According to rev-vdW-DF2, an isolated sheet of 2H-SSeW (N = 3 layers) (remark: doubtful) has a valence band maximum below the vacuum level of 3.98 eV.